gas-phase reaction BiH2(iPr) → BiH2 + iPr
functional: CCSD(T)//PBE0-D3(BJ)
remark: not checked against measurements
bond dissociation enthalpy at 298 K: 186.2 kJ/mol